Computed values

| Compound | Space group | Functional | Remark | Excess enthalpy over a mechanical mixture of C2/m Mg₃Au₂Ge₄ and C2/m Mg₃Au₂In₄ [meV atom⁻¹] |
|---|---|---|---|---|
| Mg₃Au₂In₂Ge₂ | Cm, No. 8 | MS1 | doubtful: it includes the strain energy of another functional's geometry | 12.08 |